First-principles data

[Zn(HO2)2(H2O)3] species in an aqueous medium, trigonal bipyramidal, singlet, ligand bound by 2 O, protonated at O ×2; ligand, in any protonation state: peroxide by B3LYP-D4/C-PCM with no outer waters => Zn–O(ligand) bond length 1.972 angstrom, d_min(Zn–OH2) 2.123 angstrom, maximum Zn–O distance to coordinated water 2.200 angstrom